r²SCAN+rVV10 predicts that GeSiB$_5$ (Cm, No. 8) has a net spin moment of 0.00 μB/atom.

r²SCAN+rVV10 gives the lutetium niobium oxide LuNbO$_3$ (Ima2, No. 46) a net spin moment of 0.00 μB/atom.